Calculated properties

PBEsol on HSE06 geometries gives interstitial H (charge -1; 0.9 Å into the Si from the Si/SiO2 interface at the channel's upper face; nearest its centre are H at 0.0 Å, Si at 1.6 Å and O at 2.3 Å) in a stack of HfO$_2$/SiO$_2$ (IL)/Si(001) (remark: atoms' shifts narrowly missed their lab check; one small model of the interface) an initial-state shift in the 1s binding energy of one oxygen atom caused by the defect centered 3.7 Å away of -0.28 eV, an initial-state shift in the 2p binding energy of one silicon atom caused by the defect centered 3.9 Å away of -0.29 eV and an initial-state shift in the 1s binding energy of one oxygen atom caused by the defect centered 3.9 Å away of -0.35 eV.
PBEsol on HSE06 geometries gives a Si dangling bond (backed by three Si, a model of the Pb1 centre) with added O (charge 0; spin moment 1 μB; 0.6 Å into the Si from the interface; nearest its centre are O at 0.8 Å, Si at 0.8 Å and Si at 2.3 Å) in a stack of SiO$_2$/Si(001) stack (remark: atoms' shifts narrowly missed their lab check; one small model of the interface; the defect has rebonded away from its first site) an initial-state shift in the 1s binding energy of one oxygen atom caused by the defect centered 3.9 Å away of 0.06 eV, an initial-state shift in the 2p binding energy of one silicon atom caused by the defect centered 4.0 Å away of 0.05 eV, an initial-state shift in the 1s binding energy of one oxygen atom caused by the defect centered 4.1 Å away of 0.00 eV, an initial-state shift in the 1s binding energy of one oxygen atom caused by the defect centered 4.2 Å away of -0.03 eV and an initial-state shift in the 2p binding energy of one silicon atom caused by the defect centered 4.3 Å away of -0.03 eV.
PBEsol on HSE06 geometries predicts that an O vacancy (charge +2; 0.7 Å into the monoclinic HfO2 from the interface; nearest its centre are O at 2.1 Å, Hf at 2.1 Å and Hf at 2.2 Å) in a stack of amorphous SiO$_2$ with a monoclinic HfO$_2$(001) overlayer (remark: atoms' shifts narrowly missed their lab check; one small model of the interface) has an initial-state O 1s core-level shift (CLS) in binding energy due to the defect for a single atom at 2.6 Å from its centre (2nd highest in value of 3 inequivalent sites there) of 0.83 eV, a defect-induced O 1s core-level binding energy shift (initial-state approximation, single atom at 2.6 Å from the defect centre, highest-valued of 3 groups there) of 0.97 eV, an initial-state shift in the 1s binding energy of one oxygen atom caused by the defect centered 2.9 Å away of 0.61 eV, a defect-induced Si 2p BE shift without final-state effects (one atom 2.9 Å from the defect center, lower signed value of the 2 site types there) of 0.59 eV, an initial-state ΔBE(Si 2p) due to the defect (single atom, higher ΔBE of 2 site types 2.9 Å from defect center) of 0.90 eV and an initial-state shift in the 1s binding energy of one oxygen atom caused by the defect centered 3.0 Å away of 0.50 eV.
PBEsol on HSE06 geometries gives interstitial H (charge -1; 2.5 Å into the amorphous SiO2 from the SiO2/Hf0.5Zr0.5O2 interface nearest the channel's lower face; nearest its centre are H at 0.0 Å, Si at 1.5 Å and O at 2.3 Å) in a stack of Hf$_{0.5}$Zr$_{0.5}$O$_2$/SiO$_2$ (IL)/Si(001) (remark: atoms' shifts narrowly missed their lab check; one small model of the interface; atoms move off their sites) an initial-state shift in the 1s binding energy of one oxygen atom caused by the defect centered 3.7 Å away of -0.34 eV, an initial-state shift in the 3d binding energy of one zirconium atom caused by the defect centered 3.8 Å away of -0.01 eV and an initial-state shift in the 2p binding energy of one silicon atom caused by the defect centered 3.8 Å away of -0.21 eV.
PBEsol on r2SCAN geometries gives C on O's site (1.5 Å outside the electrode's outer plane; nearest its centre are C at 0.0 Å, Al at 2.0 Å and Hf at 2.1 Å) in a stack of monoclinic HfO2(001) between Ti3AlC(001) electrodes (remark: atoms' shifts narrowly missed their lab check; one small model of the interface; atoms move off their sites; the stack's own moments are left out) a defect-induced O 1s BE shift without final-state effects (one atom 3.2 Å from the defect center, lower signed value of the 2 site types there) of -0.29 eV, an initial-state ΔBE(O 1s) due to the defect (single atom, higher ΔBE of 2 site types 3.2 Å from defect center) of -0.13 eV, an initial-state shift in the 1s binding energy of one oxygen atom caused by the defect centered 3.3 Å away of -0.29 eV, an initial-state shift in the 2p binding energy of one aluminum atom caused by the defect centered 3.3 Å away of -0.19 eV, an initial-state shift in the 1s binding energy of one oxygen atom caused by the defect centered 3.4 Å away of -0.17 eV and an initial-state shift in the 1s binding energy of one oxygen atom caused by the defect centered 3.6 Å away of -0.02 eV.
PBEsol on r2SCAN geometries gives Al on Zr's site (2.4 Å into the monoclinic ZrO2(010) from the electrode's outer plane; nearest its centre are Al at 0.0 Å, O at 1.8 Å and O at 1.9 Å) in a stack of monoclinic ZrO2(010) between TiN(001) electrodes (remark: atoms' shifts narrowly missed their lab check; one small model of the interface; the stack has a lower, rebuilt form; includes a wider rearrangement of the stack; the stack's own moments are left out) an initial-state shift in the 1s binding energy of one oxygen atom caused by the defect centered 3.7 Å away of 0.01 eV, an initial-state shift in the 1s binding energy of one nitrogen atom caused by the defect centered 3.7 Å away of -0.03 eV and an initial-state shift in the 3d binding energy of one zirconium atom caused by the defect centered 3.8 Å away of -0.11 eV.
PBEsol on HSE06 geometries predicts that an O vacancy with added N (charge +5; 2.1 Å into the amorphous InGaZnO4 from the interface; nearest its centre are N at 0.0 Å, O at 1.2 Å and O at 1.3 Å) in a stack of amorphous SiO2 on amorphous InGaZnO4 (remark: atoms' shifts narrowly missed their lab check; one small model of the interface; includes a wider rearrangement of the stack; an unsure alignment; atoms move off their sites; the passivant doesn't stay bonded at the defect) has an initial-state shift in the 1s binding energy of one oxygen atom caused by the defect centered 1.2 Å away of 3.69 eV, an initial-state shift in the 1s binding energy of one oxygen atom caused by the defect centered 1.3 Å away of 3.68 eV, an initial-state shift in the 2p binding energy of one gallium atom caused by the defect centered 2.6 Å away of 1.39 eV, an initial-state shift in the 2p binding energy of one zinc atom caused by the defect centered 2.8 Å away of 0.58 eV, a defect-induced O 1s BE shift without final-state effects (one atom 2.9 Å from the defect center, lower signed value of the 2 site types there) of 0.09 eV and an initial-state ΔBE(O 1s) due to the defect (single atom, higher ΔBE of 2 site types 2.9 Å from defect center) of 0.43 eV.